{"compound": "intermetallic Hf₅Co₄Zn(110)", "space_group": "#123", "system": "t_film = 4.4 Å", "method": "DFT (r2SCAN)", "magnetic moment [μ_B/atom]": 0.05}
{"compound": "HfMo₂N₃ (hafnium molybdenum nitride)", "space_group": "#182", "system": "(10-10)-oriented surface, t_film = 13.0 Å", "method": "DFT (PBEsol)", "E_surf [J/m²]": 2.57}
{"compound": "intermetallic Nb₈Cu₃NiAl₁₂", "space_group": "#166", "method": "DFT (r2SCAN)", "calculated Eg [eV]": 0.00}
{"compound": "BaCaZnSe₃ (barium calcium zinc selenide)", "space_group": "#63", "system": "Sr dopant on a Ba site, 1/6 substitution", "method": "DFT (r2SCAN)", "substitution energy E_sub [eV]": 0.37}
{"compound": "Sn₂Ge₃S₂Se₃(010)", "space_group": "#8", "system": "t_film = 5.9 Å", "method": "HSEsol", "conduction band minimum below the vacuum level [eV]": 4.01}
{"compound": "Ba2PdAg3Sb4", "space_group": "P-4m2", "system": "neutral Ag interstitial, 30-atom cell, from the pure elements", "method": "PET-OMAD-S (machine-learned potential)", "formation enthalpy [eV]": 0.84}
{"compound": "PtSiS", "space_group": "#29", "method": "DFT (r2SCAN)", "formation energy from the elements [eV per atom]": -0.83}
{"compound": "Ba₂Lu₂O₅ (barium lutetium oxide)", "space_group": "#46", "system": "neutral Li at an interstitial site, 36-atom cell, chemical potentials of the pure elements", "method": "SCAN+rVV10", "remark": "doubtful: it includes the strain energy of another functional's geometry", "formation enthalpy [eV]": 0.80}
{"compound": "Hf2ZrIn3", "system": "(010) film, about 13 Å thick ({110} on the underlying tetragonal axes), with Sn for the outermost In", "method": "hybrid DFT (HSE06)", "remark": "doubtful", "electronic DOS in a window of about ±0.2 eV centered on the Fermi energy [states/eV per atom]": 0.497}
{"compound": "Rh₄Zn₂SnSi (rhodium zinc tin silicide)", "space_group": "#123", "system": "Bi dopant on a Sn site, 1/4 substitution", "method": "r2SCAN+D3(BJ)", "electronic DOS in a window of about ±0.4 eV centered on the Fermi energy [states/eV per atom]": 0.307}
{"compound": "intermetallic MgZr₅In₆", "space_group": "#2", "system": "neutral In self-interstitial, 24-atom cell, chemical potentials of the pure elements", "method": "SCAN+rVV10", "remark": "doubtful: it includes the strain energy of another functional's geometry", "formation enthalpy [eV]": 1.80}
{"compound": "YZrP₂ (yttrium zirconium phosphide)", "space_group": "#166", "system": "neutral P self-interstitial, 28-atom cell, chemical potentials of the pure elements", "method": "DFT (PBEsol)", "formation enthalpy [eV]": 3.19}
{"compound": "intermetallic Y₂Au₂Pb", "system": "thin (100)-oriented layer, ca. 8 Å thick", "method": "GAM", "calculated Eg [eV]": 0.00}
{"compound": "AcAt₃(0001)", "space_group": "#176", "system": "t_film = 7.4 Å", "method": "SCAN+rVV10", "ionization potential [eV]": 5.84}
{"compound": "TiVGe (titanium vanadium germanide)", "space_group": "#62", "method": "DFT (r2SCAN)", "electronic DOS in a window of about ±0.4 eV centered on the Fermi energy [states/eV per atom]": 0.613}
{"compound": "Li₃Ce₂C₄O₁₂F", "space_group": "#194", "method": "DFT (PBEsol)", "ρ [g/cm^3]": 3.894, "nearest-neighbor distance averaged over all atoms [angstrom]": 1.534, "lattice parameter along the a axis [angstrom]": 4.984, "c-axis length [angstrom]": 22.20, "mean nearest-neighbour (NN) distance of lithium for a coordination number of 6 [angstrom]": 2.378}
{"compound": "Rb₂PdO₂ (rubidium palladium oxide)", "space_group": "#71", "system": "(010)-oriented surface, t_film = 12.3 Å", "method": "SevenNet-0 (machine-learned potential)", "E_surf [J/m²]": 0.53}
{"compound": "intermetallic Sr₃In₇Ga₄", "space_group": "#2", "system": "neutral antisite Sr on the In sublattice (5-fold site), 28-atom cell, chemical potentials of the pure elements", "method": "MACE-MPA-0 (machine-learned potential)", "formation enthalpy [eV]": 0.23}
{"compound": "Cu₂Ga₆AsP₃Te₄", "space_group": "#42", "method": "DFT (r2SCAN)", "formation energy from the elements [eV per atom]": -0.39}
{"compound": "V2RhPd2", "space_group": "I4/mmm", "system": "(110) surface, 3.8 Å film", "method": "r2SCAN+SOC", "remark": "doubtful: it includes the strain energy of another functional's geometry", "E_surf [J/m²]": 2.27}
{"compound": "WAlO₄ (tungsten aluminum oxide)", "space_group": "#65", "system": "Re dopant on a W site, 1/4 substitution", "method": "hybrid DFT (HSE06)", "remark": "doubtful: a reported test of magnetic order or of stability may not show what is said of it", "substitution energy E_sub [eV]": 0.80}
{"compound": "intermetallic MnPt₃Al₂", "space_group": "#123", "system": "Ga dopant on a Pt site (next to 8 Al and 4 Pt), 1/12 substitution", "method": "PET-OMat-S (machine-learned potential)", "substitution energy E_sub [eV]": 2.13}
{"compound": "VW₂Ge₃Si₃(110)", "space_group": "#107", "system": "t_film = 9.1 Å", "method": "vdW-DF-cx", "remark": "doubtful: it includes the strain energy of another functional's geometry", "E_surf [J/m²]": 2.36}
{"compound": "Sb₆S₂Te₇", "space_group": "#12", "system": "I dopant on a Te site (site 2 of 4), 1/21 substitution", "method": "DFT (PBEsol)", "substitution energy E_sub [eV]": -0.11}